hexagonal CuHf5Sb3 (P6_3/mcm), neutral Hf on the Cu site (HfCu), 36 atoms per supercell
functional: r2SCAN+D3(BJ)-ATM
density of states within about 0.4 eV of the Fermi energy: 0.577 states/eV per atom